The recoil ejection of N from the surface of clean GaN(10-10) surface (0.99 nm² slab at 0 K, outermost N with 3 bonds to substrate Ga, launched at 8.135 eV along the outward normal, single run) was studied in r2SCAN molecular dynamics, where its magnetic moment within the N's atomic spheres (at 5.2 fs) equals 0.00 μB, its magnetic moment within the N's atomic spheres (at 11.2 fs) equals 0.00 μB, its magnetic moment within the N's atomic spheres (at 17.76 fs) equals 1.27 μB, its magnetic moment within the N's atomic spheres (at 27.1 fs) equals 1.53 μB, its magnetic moment within the N's atomic spheres (at 37.62 fs) equals 1.67 μB and its magnetic moment within the N's atomic spheres (at 51.27 fs) equals 1.77 μB.